formula; space group; functional; result
Sr3Nb5O15; P4/mbm; HSE; computed energy band gap 0.00 eV
Sr2ZnGa3Al4; P-4m2; r²SCAN; "3p orbital population per Al atom (occupied states) 2.4; band center ε_3p − EF of occupied Al states -3.27 eV"
Na2MnTe3; C2/m; r2SCAN+rVV10; "3d orbital population per Mn atom (occupied states) 5.5; band center ε_3d − EF of occupied Mn states -3.39 eV; 5s orbital population per Te atom (occupied states) 1.8; band center ε_5s − EF of occupied Te states -10.77 eV; 5p orbital population per Te atom (occupied states) 4.8; band center ε_5p − EF of occupied Te states -2.25 eV"
Bi3TiNbO9; I4mm; r²SCAN; energy spacing of the two uppermost valence bands 0.53 eV
Ba4SrMo3O12; Immm; r2SCAN+U; "energy above hull (E_hull) 53 meV/atom; mass density 6.30 g/cm3"
CaCeO2Te; I4mm; r²SCAN; "Ca-site Vzz 1.94 ×10²¹ V/m²; (Vxx − Vyy)/Vzz at the Ca site 0.00; magnitude of the Ca quadrupole coupling constant 1.91 MHz; highest ν_NQR(Ca) 0.410 MHz; O-site Vzz -1.50 ×10²¹ V/m²; (Vxx − Vyy)/Vzz at the O site 0.12"
HgCrBr3; R-3; r2SCAN+U+rVV10; "computed smallest direct gap 0.52 eV; computed E_gap with SO coupling 0.46 eV"
Rb3NaTl2Cl6; C2/m; r2SCAN+rVV10; "average Rb Bader charge 0.85 e; average Na Bader charge 0.90 e; average Tl Bader charge 0.71 e; average Cl Bader charge -0.81 e"